DFT results

Within r2SCAN meta-GGA, the F-O pair (F off-centre on a vacant Si site and O off-centre on a vacant Ni site) in NiSi in Pnma (MnP type structure, 96-site supercell) (remark: not checked against measurements; may include binding to the vacancies beside the guests; the two sharing one site, which wasn't tried, may be lower; the interaction reaches far, so further shells and periodic images may matter) is found to have a binding energy of the lowest-energy configuration found (positive = attractive) of 0.995 eV.
an extra Ga atom in amorphous TiN (relaxed from the largest voids, mean over sites) was studied in r2SCAN meta-GGA (remark: a learned potential made the glass), where its Bader charge of Ga at rest equals -0.06 e, its volume enclosed by the zero-flux surfaces around Ga at its equilibrium site equals 16.1 Å^3, its Ga magmom, relaxed site equals 0 μB and its nearest-neighbour distance from Ga at its equilibrium position equals 1.99 Å.
Within TASK on r2SCAN geometries, heavily doped BAs (F-43m) with 1.56% substitution of As by Ge ([Ge] = 5.7×10²⁰ cm⁻³) (neutral dopants in a periodic supercell, undoped r2SCAN lattice parameters, without SOC) (remark: not checked against measurements) is found to have an E_VBM − EF of 0.278 eV and a distance of the Fermi level below the bottom of the conduction band of 1.801 eV.
An O atom (bonded to 1 In and 2 Ga; 2.91 Å from the defect) at an O vacancy holding two H (charge 0; as two H on metals; the missing O was bonded to 2 In and 2 Ga; nearest metals Ga at 2.2 Å, In at 2.3 Å, In at 2.4 Å, Ga at 2.5 Å and In at 3.4 Å) in a-InGaZnO (In:Ga:Zn = 2:3:1) was studied in LAK on r2SCAN geometries (remark: such values missed their lab check; a learned potential made the glass), where its C_Q (e²qQ/h) of ¹⁷O equals 5.19 MHz.